First-principles data

Calculations on a surface Hf atom (bonded to 5 O, and to F of the adsorbate; 0.9 Å below the adsorbate-free surface's top heavy atom) beside intact adsorbed SF6 on clean monoclinic HfO2(001) surface (coverage 0.95 per nm²) with r2SCAN ΔSCF on r2SCAN+rVV10 geometries (remark: its lab check passed, but had no case like this; the surface is metastable, as it has a lower form; its calibration, in a metal, may not carry over; less sure for a transition metal in a compound) yield a binding energy E_b of the hafnium 4f7/2 level with respect to the vacuum level of the surface without adsorbates (calibrated to one measured line) of 22.22 eV.